We ran DFT (r2SCAN) on Fe substituting for Ni at the (112) antiphase boundary in intermetallic NiAl in Pm-3m (with a shift of 1/2[11-1]) (remark: not checked against measurements) and found that its segregation energy (on the site nearest the fault plane, negative if bound) is -0.070 eV.